{"compound": "Ba2TiO3(O2)", "space_group": "P212121", "system": "(101) surface", "method": "r2SCAN meta-GGA", "surface energy [J m⁻²]": 0.64}
{"compound": "Ac2O2Te", "space_group": "I4/mmm", "method": "r2SCAN+rVV10", "ρ [g/cc]": 8.38, "decomposition energy (negative if stable) [meV per atom]": -244, "energy of cohesion [eV/atom]": 6.50}
{"compound": "GaC2H6TeCl", "space_group": "P1", "system": "Zn on Ga's site", "method": "a hydrogen-like model (on r2SCAN+rVV10's band mass)", "remark": "a hydrogen-like estimate", "acceptor level position above Ev [eV]": 0.22, "deepest defect level measured from the nearest band edge [eV]": 0.22}
{"compound": "ε-InSe", "system": "As-on-Se substitution", "method": "r2SCAN+rVV10, against HSE06's band edges", "deepest defect level measured from the nearest band edge [eV]": 0.24, "acceptor level position above Ev [eV]": 0.24, "classical barrier for nonradiative carrier capture [eV]": 0.48, "acceptor PL peak energy [eV]": 0.67}